Simulation summary

HISS run on C vacancy near the 4H-SiC/nitrided SiO2 interface, polar faces, 3.8 Å into the 4H-SiC from interface 1, the Si face, (0001), of 4H-SiC against nitrided SiO2, at a site bonded to 4 Si (remark: one site in one model; a metastable level in HSE06; the same calculation in HSE06 missed its lab check) finished: transition level above valence band of 4H-SiC (0/-1) = 3.11 eV, transition level above valence band of 4H-SiC (-1/-2) = 2.85 eV